Computed values

compound  symmetry  system  method  remark  result
CdPtAl5  P4/mmm  -  HISS  doubtful: the k-mesh, or the interpolation on it, may be too coarse  electronic density of states near the Fermi level (within about 0.2 eV) 0.294 states/eV per atom
PdPtNi2GeSi  P4mm  under uniaxial strain of -2.4% in the [110] direction, other dimensions fixed  r2SCAN+rVV10  -  electronic density of states near the Fermi level (within about 0.2 eV) 0.162 states/eV per atom; E(ε) − E(0) 8.121 meV atom⁻¹; uniaxial normal stress (compression negative) -8.805 GPa